First-principles data

## Ru substituting for Si at the coincidence interface of tetragonal MoSi2(110) with Ti-terminated TiN(111), one solute atom per 0.71 nm², matched at 4:9 surface cells, rotated by 0.1°, TiN strained by 0.9% and 0.6%
GGA-PBEsol results
remark: not checked against measurements; an idealized interface, with no sites tried inside the TiN
segregation energy from a substitutional site in bulk MoSi2 (negative if bound) (most stable site): -2.52 eV